{"formula": "Al4Ca", "sg": "I4/mmm", "case": "0.2 at.% Al-rich", "xc": "r2SCAN + transition-state theory with r2SCAN vibrations", "remark": "this method missed its lab check on diffusion in compounds; a lower path may exist", "Ea of Ca net-transport diffusivity (not tracer) at 300 °C, ⊥ c [eV]": 1.84, "log10 D of Ca (D in cm²/s, net transport, not tracer) at 100 °C, perpendicular to the c axis": -32.0, "log10 D of Ca (D in cm²/s, net transport, not tracer) at 300 °C, perpendicular to the c axis": -22.7, "log10 D of Ca (D in cm²/s, net transport, not tracer) at 400 °C, perpendicular to the c axis": -20.4, "D0 of Ca for net transport (not tracer), ⟂ c [cm²/s]": 3e-07, "basal-plane activation volume ΔV* of the net-transport diffusion coefficient of Ca (not the tracer coefficient) [atomic volumes]": 0.93}
{"formula": "CaSi", "sg": "Cmcm", "case": "stoichiometric composition", "xc": "r2SCAN + transition-state theory with r2SCAN vibrations", "remark": "this method missed its lab check on diffusion in compounds; uses lower magnetic states in which it wasn't relaxed; a lower path may exist", "local Arrhenius slope at 300 °C, as an activation energy, of the net-transport (not tracer) diffusivity of Ca in the a direction [eV]": 2.68, "lg D of Ca parallel to a at 100 °C, mass-transport diffusivity rather than tracer diffusivity, D in cm² s⁻¹": -37.0, "lg D of Ca parallel to a at 300 °C, mass-transport diffusivity rather than tracer diffusivity, D in cm² s⁻¹": -24.4, "lg D of Ca parallel to a at 400 °C, mass-transport diffusivity rather than tracer diffusivity, D in cm² s⁻¹": -20.9, "frequency factor D0 for net Ca transport along a (not the tracer value) [cm²/s]": 0.2, "activation volume of the non-tracer, net-transport diffusivity of Ca in the [100] direction [atomic volumes]": 1.26}
{"formula": "CaSi2", "sg": "R-3m", "case": "0.2 at.% Ca-rich", "xc": "PBEsol + transition-state theory with r2SCAN vibrations", "remark": "the same calculation in r2SCAN missed its lab check on diffusion in compounds; a lower path may exist; may not be converged with the cell's size", "Ea of Ca net-transport diffusivity (not tracer) at 300 °C, ∥ c [eV]": 4.11, "log₁₀ of the c-axis Ca diffusivity for net mass transport (not the tracer diffusivity) in cm²/s at 100 °C": -56.6, "log₁₀ of the c-axis Ca diffusivity for net mass transport (not the tracer diffusivity) in cm²/s at 300 °C": -37.0, "log₁₀ of the c-axis Ca diffusivity for net mass transport (not the tracer diffusivity) in cm²/s at 400 °C": -31.7}